First-principles data

According to r2SCAN+rVV10//rev-vdW-DF2, the splitting of surface-bound AlBr into adsorbed aluminum and bromine atoms on Mo(111) (remark: this method puts whole depositions too far uphill) has a ΔE<sub>r</sub> (each adsorbed species calculated separately) of -0.61 eV.

According to r2SCAN+rVV10, the reaction RuO4 → RuO3* + O* at a full inhibitor layer of 1,3-dimethylimidazol-2-ylidene (bound by IMe → C5H7N2* + ½ H2; 3.8 per nm²) on bare Ru(0001) (1.57 nm² cell) (remark: not checked against measurements; the inhibitors move aside, over an unknown barrier) has a reaction energy with the products still adsorbed, referenced to the separated reactants of -3.23 eV.

At the HSE06-D3(BJ)//r2SCAN+rVV10 level, the reaction O-H* + HfCp(NMe2)3 → O-Hf(NMe2)3* + CpH (HfCp(NMe2)3 = (cyclopentadienyl)tris(dimethylamido)hafnium) on SiOCH model surface of methylated a-SiO<sub>2</sub> (2.8 Si-CH<sub>3</sub>/nm², 1.4 OH/nm²) (surface cell area 1.45 nm²) (remark: not checked against measurements; one patch of a glass that a learned potential made; the slab may have a lower form) shows a reaction energy from the separated reactants to the separated products of -0.91 eV.

At the RPBE//rev-vdW-DF2 level, the reaction Al(CH3)2F* → Al(CH3)F* + CH3* on Rh(111) (remark: this method puts whole depositions too far uphill) shows a ΔE<sub>r</sub> (each adsorbed species calculated separately) of -0.10 eV.

According to r2SCAN+rVV10//rev-vdW-DF2, the reaction CH3CHI* → CH3CH* + I* on Cu(111) (remark: not checked against measurements) has a ΔE<sub>r</sub> (each adsorbed species calculated separately) of -0.92 eV.

At the HSE06-D3(BJ)//r2SCAN+rVV10 with a ωB97M-V cluster correction level, the etch step (*Si)2SiBr2 → the surface without it + SiBr2(g) (SiBr2 leaving; once the site has reacted with 1 HBr) on silicon (100)-(2×1) with a single bromine on each dimer atom (1.18 nm² supercell) (remark: not checked against measurements; includes the strain of a crowded layer) shows a reaction energy with the adsorbed products as the final state of 1.83 eV.

At the r2SCAN+rVV10//rev-vdW-DF2 level, the reaction Al(CH2CHCH2)(N(CH3)2)* → Al(N(CH3)2)* + CH2CHCH2* on Al/Ni-terminated NiAl(110) (remark: this method puts whole depositions too far uphill) shows a ΔE<sub>r</sub> (each adsorbed species calculated separately) of 0.47 eV.

At the HSE06-D3(BJ)//r2SCAN+rVV10 level, the reaction OH* + Hacac → acac* + H2O (Hacac = acetylacetone (enol)) on amorphous Ta<sub>2</sub>O<sub>5</sub> with 4.7 OH/nm² (surface cell area 1.27 nm²) (remark: not checked against measurements; one patch of a glass that a learned potential made; the slab has a lower form) shows a reaction energy with the products still adsorbed, referenced to the separated reactants of -1.09 eV, a reaction energy from the separated reactants to the separated products of -0.87 eV and a byproduct desorption energy, E<sub>des</sub> of 0.22 eV.